Simulation summary

Formula, System, Functional, Remark, Defect transition energy (+2/+1) measured upward from the top of the β-Ga2O3 valence band [eV]
V_O near the a-Al2O3/β-Ga2O3(-201) interface, "within a-Al2O3, 4.4 Å beyond interface 2, first shell of 3 Al", TASK, one site in one model; a nearby site is lower; a lower state of another sort isn't counted; a lower structure may be missing; the same calculation in HSE06 missed its lab check, 3.57